Computed values

r²SCAN+rVV10 run on Ru(0001) (clean surface), O atom (bonded to 3 Ru of the surface) of adsorbed atomic O, at a coverage of 0.99/nm² finished: d(O–Ru_surf) = 1.98 Å, height z (z = 0 at the top heavy atom of the adsorbate-free surface) = 1.1 Å